{"compound": "rutile TiO2", "space_group": "P42/mnm", "system": "Ir on Ti's site, charge +2, spin 3/2, about D2h symmetry, nucleus: Ti with 6 O at 1.93 to 2.06 Å, 3.63 Å from the atom with the most spin, mean of 4 alike", "method": "PBEsol on HSE06 geometries", "remark": "not checked against measurements", "quadrupole coupling eQVzz/h of ⁴⁷Ti [MHz]": -19.3}